Simulation summary

formula  symmetry  case  theory  remark  result
the gas-phase dissociative electron attachment e⁻ + TiF(NH2) → TiF + NH2⁻  -  -  ωB97M-V//ωB97X-D3(BJ)  not checked against measurements  thermochemical threshold energy at 0 K 3.33 eV
bare amorphous InGaZnO4  -  surface Zn atom (bonded to 2 O, and to C of the adsorbate; 1.4 Å below the adsorbate-free surface's top heavy atom) beside the adsorbed product of the step AlMe2* → AlMe* + Me* (earlier: AlMe3 monomer dissociates at its bond to Me), coverage 0.86 per nm²  PBEsol ΔSCF on r2SCAN+rVV10 geometries  its lab check passed, but had no case like this; one small patch, and a learned potential made the glass; the product may have lower forms  core-level Zn 2p3/2 binding-energy shift (relative to the substrate's own line) 0.39 eV
Mn_5 cluster on low-cristobalite SiO2(101) with 4.9 single silanol groups per square nanometre  -  lowest form found, unreacted with the surface  GGA-PBEsol  the same calculation in r2SCAN+rVV10 missed its lab check; rests on an intact structure that is metastable against reacting with the surface; the program warned about an electronic state; its magnetic state differs between methods  energy to detach one atom as an isolated adatom 2.22 eV
isolated neutral Rh–In atom pair  -  lowest electronic state found, spin-unrestricted  scalar-relativistic r2SCAN  -  expectation value of S² (1.4 Å apart) 0.00; expectation value of S² (1.5 Å apart) 0.00; expectation value of S² (1.6 Å apart) 0.00; expectation value of S² (1.8 Å apart) 0.00; expectation value of S² (2 Å apart) 0.35; expectation value of S² (2.2 Å apart) 2.02
Mo (110), bare  -  reaction Mo(CO)6 → Mo(CO)5* + CO* at a full inhibitor layer of methanesulfonic acid (bound by MeSO3H → CH3SO3* + ½ H2; 5.9 per nm²), 1.54 nm² cell  rev-vdW-DF2//r2SCAN+rVV10  not checked against measurements; from a constrained structure, not a true saddle; the inhibitors move aside, over an unknown barrier  transition-state energy (relative to the separated reactants) 6.12 eV; activation barrier (from the adsorbed state) 6.52 eV; shift of the transition-state energy by the inhibitor (inhibited less uninhibited surface, each at its best site) 10.75 eV
regular Ga-O bond near the interface of amorphous Al2O3 on β-Ga2O3(-201)  -  1.8 Å into the β-Ga2O3 from interface 1, total charge 0, reaction: Ga-O + H2 → Ga-H + H-O  HISS + transition-state theory with a kT/h prefactor  one path at one site in one model; the reactants have a lower arrangement; not checked against measurements  log10 of the zero-point-corrected forward rate per second (at 125 °C) -1.1; log10 of the zero-point-corrected forward rate per second (at 400 °C) 4.9
hydroxylated wurtzite ZnO(0001) surface with 5.6 OH per nm² in bridge sites  -  surface Zn atom (bonded to 3 O, and to O of the adsorbate; 1.3 Å below the adsorbate-free surface's top heavy atom) beside intact adsorbed MeOH, coverage 0.92 per nm²  PBEsol ΔSCF on r2SCAN+rVV10 geometries  the slab has an unscreened polarization field; the slab's own field lowers the top's lines by roughly 0.2 eV against the substrate's; its calibration, in a metal, may not carry over; a bond of the surface opens  core-level Zn 2p3/2 binding energy (from the vacuum level of the adsorbate-free surface, calibrated to one measured line) 1024.59 eV
SiCl3OCH(CH2N(CH3)2)(CH3)* → dmap* + SiCl3* on Ni-terminated δ-Ni2Si(100) (b < a < c)  -  dmap: 1-dimethylamino-2-propoxide  harmonic transition-state theory on RPBE//rev-vdW-DF2  it probably has a faster way to split; DFT didn't follow the whole path  log10 of the forward rate constant in s⁻¹ (200 °C) -0.4; log10 of the forward rate constant in s⁻¹ (300 °C) 1.8; log10 of the forward rate constant in s⁻¹ (400 °C) 3.4; log10 of the backward rate constant in s⁻¹ (300 °C, per site at unit coverages) -3.1; log10 of the reaction probability per collision from the gas (300 °C) -17.7
W (wolfram)  Im-3m, No. 229  substitutional Ta on the W site at the 1/2⟨111⟩ screw dislocation, Burgers vector 1/2⟨111⟩, line along ⟨111⟩, one defect per 8.2 Å of line  GGA-PBEsol  -  distance from Ta to its nearest atom (in the bulk) 2.75 Å; Löwdin charge of Ta (in the bulk) 0.07 e
interstitial Ru in amorphous SiOCN containing 11% H  -  charge +1, mean over cells' lowest sites  r²SCAN  the glass is a bond-switching model  Bader charge of Ru 0.21 e; net spin moment 1.7 μB
one Co atom on free-standing monolayer h-BN with a four-atom hole (one B and its three neighbours)  -  where it lands  r2SCAN+rVV10  this method missed its lab check  distance from the sheet's mid-plane 0.00 Å
5-monolayer WSe2 film with AbA BaB AbA BaB AbA stacking order  -  sites lettered from the bottom, anions in capitals  DFT-LDA  not checked against measurements  mean electrostatic potential at layer 2's atoms minus layer 1's (from the bottom) 13.1 mV; mean electrostatic potential at layer 3's atoms minus layer 2's (from the bottom) -0.1 mV; mean electrostatic potential at layer 4's atoms minus layer 3's (from the bottom) 0.1 mV; mean electrostatic potential at layer 5's atoms minus layer 4's (from the bottom) -13.1 mV
the intermediate in the aqueous oxidation of the Si-Si bond of Si(OH)3-SiH3 (a cluster model of silicon) by H2O2 with H3O⁺  -  3 further explicit waters, etchant at 1 mol/L, its parts already together, multistep oxidation; at this point: adduct  ωB97M-V/SMD//B3LYP-D4  -  Si-Si Wiberg bond order (bond to the leaving group) 0.89; intrinsic atomic orbital charge on the central Si 1.50 e; intrinsic atomic orbital charge on the leaving Si 0.31 e
amorphous InGaZnO_x (In/Ga/Zn molar ratio 1/1/2)  -  O atom (of a hydroxyl; neighbours Zn at 2.13 Å (which has 4 O), In at 2.17 Å (5 O), In at 2.39 Å (5 O); H at 1.018 Å; 1.02 Å from the defect) at interstitial H (charge +1; as a hydroxyl; nearest metals In at 2.5 Å, Zn at 2.5 Å, In at 2.7 Å, In at 2.7 Å and Zn at 2.7 Å)  HSE06 ΔSCF on r2SCAN geometries  a learned potential made the glass; without the cell's charged background, about 0.2 eV higher per unit of positive charge  core-level O 1s binding-energy shift (relative to its element's mean in the defect-free film) 1.42 eV
free-standing (111) slab of polar orthorhombic (Pca21) Hf0.5Zr0.5O2 with 5 cation layers  -  polar axis c, Hf and Zr in alternate planes, with 1 NH3 taken up on each face per 45 Å² cell  r2SCAN+rVV10  not checked against measurements  mean bond length in cation layer 1 (counted from the polarization's positive face) 2.114 Å; mean bond length in cation layer 2 (counted from the polarization's positive face) 2.131 Å; mean bond length in cation layer 3 (counted from the polarization's positive face) 2.130 Å; mean bond length in cation layer 4 (counted from the polarization's positive face) 2.132 Å; mean bond length in cation layer 5 (counted from the polarization's positive face) 2.130 Å
4H-carborundum  -  Mg(Si) defect, 4H polytype, charge +1, spin 3/2, on the quasi-cubic site of Si, about C3v symmetry, nucleus: Mg with 4 C at 2.11 to 2.16 Å, part of the defect, 2.11 Å from the atom with the most spin  r2SCAN on HSE06 geometries  the isotropic part lacks core polarization  isotropic ²⁵Mg hyperfine coupling a 6.09 MHz; axial ²⁵Mg hyperfine coupling b (A∥ = a + 2b) 0.08 MHz
Ta in place of one Zr atom 1.1 Å below the Si-terminated ZrSi2(021) surface  -  axes c < a < b  rev-vdW-DF2  this method missed its lab check on pure metals  substitution energy (Ta taken from solid Ta, Zr returned to solid Zr) 0.97 eV; segregation energy (from the like site 4.6 Å deep, negative if this site is favored) -0.13 eV
gaseous SiCl(OMe)3  -  name: chlorotrimethoxysilane  ωB97X-D3(BJ)  -  Si-Cl distance 2.061 Å; Si-O distance (center to ligand) 1.617 Å; Cl-Si-O angle 109 degrees; O-Si-O angle 110 degrees
oxygen interstitial (O_i) in a-In-Ga-Zn-O with In:Ga:Zn = 1:3:6  -  -  HSE06 (relaxed in HSE06)  a learned potential made the glass; not checked against measurements, and a related check on crystals missed  standard deviation over sites of the transition level (0/-2) 0.12 eV; standard deviation over sites of the transition level (0/-1) 0.20 eV; standard deviation over sites of the transition level (-1/-2) 0.24 eV; standard deviation over sites of the transition level above valence band (0/-2) 0.22 eV; standard deviation over sites of the transition level above valence band (0/-1) 0.26 eV; standard deviation over sites of the transition level above valence band (-1/-2) 0.32 eV
decomposition of adsorbed SiI3CH3 to adsorbed CH3 and adsorbed SiI3 on the Cu(111) surface  -  -  rev-vdW-DF2  this method missed its lab check; the path may rise further; only an estimate, as no saddle converged; further bonds break past the saddle  activation barrier from the adsorbed reactant 0.04 eV; energy of the transition state relative to the gas-phase reactant -0.82 eV
added lithium atom in amorphous SiOₓ at x = 1.5  -  charge +1, mean over cells  r²SCAN  the glass is a bond-switching model  net spin moment (at the transition state of migration) 0 μB; distance from Li to its nearest atom (at the transition state of migration) 2.01 Å; strain energy of the glass (at the transition state of migration) 0.48 eV
gaseous AlF(NH2)  -  name: amidofluoroaluminium  ωB97M-V without VV10//ωB97X-D3(BJ)  not checked against measurements  mean static electronic polarizability 6.50 Å³
decomposition of adsorbed SiH(CH3)3 to adsorbed SiH(CH3)2 and adsorbed CH3 on the Ru(0001) surface  -  -  rev-vdW-DF2  it probably has a faster way to split  Si-C distance in the transition state (breaking bond) 2.06 Å; magnitude of the transition state's imaginary frequency (rigid slab) 191 cm-1; net Bader charge on the adsorbate in the transition state -0.07 e; zero-point correction to the forward barrier -0.08 eV
In-Zn-O in the amorphous phase (In:Zn at. ratio 1:3)  -  O atom (neighbours Zn at 1.93 Å (which has 4 O), Zn at 1.98 Å (4 O), Zn at 2.05 Å (4 O), In at 2.22 Å (6 O); 2.14 Å from the defect) at an O vacancy (charge +2; the missing O was bonded to 3 In and 1 Zn; nearest metals Zn at 1.7 Å, In at 2.6 Å, In at 2.7 Å, In at 2.8 Å and Zn at 3.2 Å)  HSE06 ΔSCF on r2SCAN geometries  not checked against measurements; a learned potential made the glass; includes a lasting rearrangement of the glass; without the cell's charged background, about 0.2 eV higher per unit of positive charge  core-level O 1s binding-energy shift (relative to its element's mean in the defect-free film) 0.07 eV
pseudomorphic V/ZrN(100) with a clean substrate surface  -  -  rev-vdW-DF2  the same calculation in r2SCAN+rVV10 missed its lab check on wetting; the program warned about an electronic state  binding energy per atom of the first monolayer against free atoms (positive if bound) 4.26 eV
gas-phase reaction CH3C(CH2)NCH2 → CH3CCH2 + CH2N  -  -  optB88-vdW//PBE0-D3(BJ)  not checked against measurements  reaction enthalpy at 298 K 342.7 kJ/mol
metal-ferroelectric-metal stack of (111)-oriented Pca2_1 Hf0.5Zr0.5O2 and Ag(111) electrodes at zero bias  -  6 cation planes thick, ordered alloy, fcc Ag strained to fit the film, abrupt single-domain model, polarization counted from cubic fluorite, at the interface that the polarization points toward  r2SCAN+rVV10  not checked against measurements; the electrode is strained by up to 6.6%; an electrode reconstructed  distance from the film's outermost cations to the electrode's first plane 3.47 Å; buckling of the electrode's first plane 1.55 Å; Bader charge of the nearer half of the electrode -0.54 e/nm²; mean Bader charge of the film's outermost O -1.32 e; greatest height of the film's O beyond its outermost cations 0.89 Å
the reaction Al(CH3)* → Al* + CH3* on Al/Sc-terminated Al3Sc(111) precovered with 9.5 C per nm²  -  1.16 nm² cell  harmonic transition-state theory on r2SCAN+rVV10//rev-vdW-DF2  the same calculation in rev-vdW-DF2 missed its lab check on clean surfaces' barriers; the surface itself rearranges; the layer rearranges into a higher form than its reference, and a lower one may exist; the layer has a lower arrangement that the search missed; the barrier may be far too high, as the path may not begin at the reactant's lowest pose; may include a further rebuilding of the surface  log10 of the forward rate constant in s⁻¹ (200 °C) 1.3; log10 of the forward rate constant in s⁻¹ (300 °C) 3.3; log10 of the forward rate constant in s⁻¹ (400 °C) 4.8
cubic diindium trioxide  -  As(O) defect, charge +1  r²SCAN  such values missed their lab check  initial-state O 1s binding-energy shift from the perfect crystal (one atom 3.5 Å from the defect's centre, the higher in value of 2 sorts there) 0.57 eV; initial-state O 1s binding-energy shift from the perfect crystal (one atom 3.9 Å from the defect's centre) 0.82 eV
AlSb  F-43m  C on Al's site, charge +1, no free-carrier scattering, 1e20 defects/cm³  r2SCAN + T-matrix and Boltzmann transport  this method missed its lab check on dopants that give free carriers; the defect's scattering is probably a little low  lattice thermal conductivity at 300 K (free paths limited by boundaries to 20 nm) 4.28 W/(m K); lattice thermal conductivity at 300 K (free paths limited by boundaries to 100 nm) 9.34 W/(m K); lattice thermal conductivity at 300 K (free paths limited by boundaries to 1000 nm) 19.0 W/(m K)
amorphous InGaZnO_x (In/Ga/Zn molar ratio 3/1/1)  -  In atom (bonded to 5 O at 2.07 to 2.26 Å), defect-free, quenched sample 1  HSE06 on r2SCAN geometries  such values missed their lab check, which had only other elements; a learned potential made the glass  quadrupole coupling C_Q of ¹¹⁵In 191 MHz
amorphous Al2O3 with 7.2 OH per nm²  -  reaction MoCl5 → MoCl4* + Cl* at a full inhibitor layer of acetic acid (bound by AcOH + OH* → C2H3O2* + H2O; 5.4 per nm²), less one molecule per cell,, 1.11 nm² cell, gas at 10 Pa  transition-state theory on rev-vdW-DF2//r2SCAN+rVV10  not checked against measurements; a structure isn't fully relaxed; from a constrained structure, not a true saddle; one patch of a glass that a learned potential made; the reference layer relaxed to a lower form; the slab has a lower form; with estimated vibrations  log10 of the rate constant of the reaction from the adsorbed state in s⁻¹ (400 °C) -6.6